DFT results

## AuNi4Y2As3 in #115
r2SCAN results
nearest neighbours (Ni–As): 2.26 Å
nearest neighbours (Ni–Au): 2.46 Å
nearest neighbours (Y–As): 3.09 Å

## Ba4Ag3Te in Pm
r2SCAN results
nearest neighbours (Ag–Ag): 3.00 Å
nearest neighbours (Ba–Ag): 3.43 Å
nearest neighbours (Ba–Te): 3.50 Å

## C7H4AgBrO3 in #14
r²SCAN+rVV10 results
nearest neighbours (H–O): 1.01 Å
nearest neighbours (H–C): 1.08 Å
nearest neighbours (C–O): 1.25 Å
nearest neighbours (C–C): 1.38 Å
nearest neighbours (C–Br): 1.90 Å
nearest neighbours (Ag–O): 2.19 Å

## NiLa2Sb2 in #194
r²SCAN+rVV10 results
nearest neighbours (Ni–Sb): 2.58 Å
nearest neighbours (La–Sb): 3.23 Å

## C12H17ClO3 in #2
r²SCAN+rVV10 results
nearest neighbours (H–O): 0.97 Å
nearest neighbours (C–H): 1.09 Å
nearest neighbours (C–O): 1.21 Å
nearest neighbours (C–C): 1.49 Å
nearest neighbours (C–Cl): 1.83 Å

## NpYNa2O6 in #14
r2SCAN results
nearest neighbours (Np–O): 2.01 Å
nearest neighbours (Y–O): 2.24 Å
nearest neighbours (Na–O): 2.37 Å

## TcRb2F6 in #164
r2SCAN results
nearest neighbours (Tc–F): 1.94 Å
nearest neighbours (Rb–F): 2.93 Å

## SnAlPd2La in #129
r2SCAN results
nearest neighbours (Pd–Al): 2.47 Å
nearest neighbours (Pd–Sn): 2.74 Å
nearest neighbours (La–Pd): 3.34 Å

## Cs2TlPu3O12 in C2/m
r²SCAN+U results
nearest neighbours (Pu–O): 1.79 Å
nearest neighbours (Tl–O): 1.99 Å
nearest neighbours (Cs–O): 3.15 Å

## RhPd3O6 in #65
r2SCAN results
nearest neighbours (Pd–O): 1.96 Å
nearest neighbours (Rh–O): 2.05 Å

## Ti8C3N in #186
r2SCAN results
nearest neighbours (Ti–C): 2.07 Å
nearest neighbours (Ti–N): 2.09 Å

## Ag2Pt in #164
r2SCAN results
nearest neighbours (Ag–Ag): 2.82 Å
nearest neighbours (Pt–Pt): 2.82 Å